Calculations on a substrate-free Hf$_{0.5}$Zr$_{0.5}$O$_2$ film with a thickness of 8 cation layers, cut parallel to the (101) plane of the polar Pca21 crystal (polar axis c, Hf and Zr in alternate planes, with 1 × (3 O replaced by 2 N) on each face per 37 Å² cell, faces named by its polarization as cut) with one-shot HSE06 on r2SCAN+rVV10 orbitals and geometries (remark: not checked against measurements; the film left that phase as it relaxed, and what it became depends on the search) yield an excess energy per surface area (mean of both faces, relative to the crystal and free NH3 and H2O at 0 K) of 3.345 J/m² and an energy relative to the bulk monoclinic (P21/c) phase and free NH3 and H2O at 0 K of 1026.6 meV per cation.
Calculations on a free-standing (111) film of 5 cation layers cut from cubic (Fm-3m) ZrO2 (with 1 HF taken up on each face per 45 Å² cell) with one-shot HSE06 on r2SCAN+rVV10 orbitals and geometries (remark: not checked against measurements; the film left that phase as it relaxed, and what it became depends on the search) yield an excess energy per surface area (mean of both faces, relative to the crystal and free HF at 0 K) of 0.080 J/m² and an energy relative to the bulk monoclinic (P21/c) phase and free HF at 0 K of 196.6 meV per cation.